{"compound": "MnFe3Si4", "space_group": "R3", "method": "r²SCAN", "minimal coincident interface area (MCIA) with InP(001) at 2% tolerance [Å²]": 157, "strain ε at the optimal simple lattice match with InP(001) [%]": 6.9}